Task: estimate the LDA result for Al₄NPBi₂ (Pm).
Answer: calculated band gap 0.00 eV

Q: What does MACE-MPA-0 (machine-learned potential) give for TaMo₈ (I4/mmm) (applied [001]–[100] shear of +0.75%)?
A: The lowest optical phonon at the zone centre (negative if imaginary) is 125.8 cm⁻¹.

Task: estimate the r2SCAN+rVV10 result for Al4As3Sb (Pmm2) (+1% biaxial strain in the (001) plane).
Answer: calculated smallest direct gap 1.157 eV

Task: estimate the HSE result for Lu₂Zr₂S₇ (Fd-3m).
Answer: formation energy -1.75 eV per atom

Q: What does GGA-PBEsol give for Zn₂Cu₃Ge (R-3m)?
A: The lowest optical phonon at the zone centre (negative if imaginary) is -51.58 cm⁻¹.

Q: What does PET-OMAD-S (machine-learned potential) give for spinel magnesium indium selenide?
A: The formation energy is -0.70 eV per atom.

Task: estimate the r²SCAN result for MnPb₂ (I4/mcm) (applied [110]–[001] shear of +4.5%) (remark: without LO-TO splitting).
Answer: highest zone-center phonon frequency 162 cm⁻¹

Q: What does r²SCAN give for Mg₇ZnSn₄ (P-43m) (at the lattice parameters of Mg₇ZnGe₄)?
A: The lowest optical phonon at the zone centre (negative if imaginary) is 53.29 cm⁻¹.

Q: What does r²SCAN give for Y4Al3N7 (R3m) (remark: without LO-TO splitting)?
A: The highest zone-center phonon frequency is 686 cm⁻¹.

Task: estimate the GGA-PBEsol result for MnHfO₃ (R-3) (remark: doubtful).
Answer: mean electron effective mass 2.74 electron masses

Task: estimate the r²SCAN result for Zn₂Mn₂S₃Te (Pm).
Answer: volume 21.7 Å³ per atom

Q: What does HSE give for PdPt2Bi2 (R-3m) (-2% biaxial strain in the (0001) plane)?
A: The calculated band gap is 0.00 eV.